Calculated properties

- rhombohedral SnCd3S2Se2 in #160: PET-MAD-S 1.6 (machine-learned potential) stiffness matrix element C44 31.06 GPa, Poisson's ratio (Voigt–Reuss–Hill average) 0.310, isotropic aggregate VP 4.092 km s⁻¹, S-wave velocity of the polycrystalline material 2.149 km s⁻¹, Debye temperature from elastic wave velocities 253.3 K
- rhombohedral Ba2FeAg in #160: MACE-MPA-0 (machine-learned potential) stiffness matrix element C44 3.36 GPa, maximum phonon frequency at Γ (simulation cell) 160.8 cm⁻¹, Poisson's ratio (Voigt–Reuss–Hill average) 0.280, isotropic aggregate VP 2.238 km s⁻¹, S-wave velocity of the polycrystalline material 1.237 km s⁻¹, Debye temperature from elastic wave velocities 119.8 K